Calculated properties

Calculations on MnHfO3 [R3c] with r2SCAN+U yield a weak magnetisation μ0M of 2.8 mT.